Computed values

Ru at the Ga position in zinc blende gallium monophosphide (No. 216) was studied in hybrid DFT (HSE06), where its nearest-neighbour Ru–P distance, charge state -2 equals 2.24 Å and its Ru displacement from the ideal lattice site, charge state -2 equals 0.19 Å.
Ru at the In position in zinc blende indium monophosphide (No. 216) was studied in r2SCAN+rVV10 (remark: this charge state isn't settled), where its nearest-neighbour Ru–P distance, charge state -1 equals 2.27 Å and its Ru displacement from the ideal lattice site, charge state -1 equals 0.19 Å.
Interstitial Ru in In4AsP3 (P-43m) (an ordered alloy) was studied in hybrid DFT (HSE06), where its nearest-neighbour Ru–P distance, charge state +2 equals 2.74 Å, its nearest-neighbour Ru–P distance, charge state +1 equals 2.34 Å and its nearest-neighbour Ru–P distance, charge state 0 equals 2.42 Å.